Calculated properties

substitutional Re on the Ta site in amorphous TaN (mean over sites) was studied in r²SCAN (remark: not checked against measurements; a learned potential made the glass; other atoms move most in some hops; some hops differ from the host atom's; sites were chosen for an easy hop of the host's atom), where its ΔEa vs Ta self-diffusion, vacancy hop (barrier difference − binding) equals -0.31 eV.
Within r²SCAN, substitutional Ru on the Ta site in amorphous Ni₅₀Ta₅₀ (mean over sites) (remark: this method missed its lab check; a learned potential made the glass; only 2 sites gave a value; sites were chosen for an easy hop of the host's atom) is found to have a ΔEa vs Ta self-diffusion, vacancy hop (barrier difference − binding) of 1.06 eV.
Within r²SCAN, substitutional Pd on the Ta site in amorphous Ru₅₀Ta₅₀ (mean over sites) (remark: this method missed its lab check; a learned potential made the glass; only 2 sites gave a value; sites were chosen for an easy hop of the host's atom) is found to have a ΔEa vs Ta self-diffusion, vacancy hop (barrier difference − binding) of 0.19 eV.
substitutional Rh on the Ta site in amorphous Cu₅₀Ta₅₀ (mean over sites) was studied in r²SCAN (remark: this method missed its lab check; a learned potential made the glass; only 2 sites gave a value; sites were chosen for an easy hop of the host's atom), where its ΔEa vs Ta self-diffusion, vacancy hop (barrier difference − binding) equals 0.82 eV.
Within PBEsol on r2SCAN geometries, substitutional Mo on the Ta site in amorphous Ru₅₀Ta₅₀ (mean over sites) (remark: the same calculation in r2SCAN missed its lab check; a learned potential made the glass; only 2 sites gave a value; sites were chosen for an easy hop of the host's atom) is found to have a ΔEa vs Ta self-diffusion, vacancy hop (barrier difference − binding) of 0.29 eV.
Within PBEsol on r2SCAN geometries, substitutional Pd on the Ta site in amorphous Ta₄N₅ (mean over sites) (remark: not checked against measurements; a learned potential made the glass; some hops differ from the host atom's; only 2 sites gave a value; sites were chosen for an easy hop of the host's atom) is found to have a ΔEa vs Ta self-diffusion, vacancy hop (barrier difference − binding) of 0.59 eV.
Rh on Ta's site in amorphous Ni50Ta50 (mean over sites) was studied in PBEsol on r2SCAN geometries (remark: the same calculation in r2SCAN missed its lab check; a learned potential made the glass; only 2 sites gave a value; sites were chosen for an easy hop of the host's atom), where its ΔEa vs Ta self-diffusion, vacancy hop (barrier difference − binding) equals 0.88 eV.
Bi on Ta's site in amorphous TaN (mean over sites) was studied in RPBE on r2SCAN geometries (remark: not checked against measurements; a learned potential made the glass; some hops end in hardly any well; some hops differ from the host atom's; only 1 site gave a value; sites were chosen for an easy hop of the host's atom), where its ΔEa vs Ta self-diffusion, vacancy hop (barrier difference − binding) equals -1.63 eV.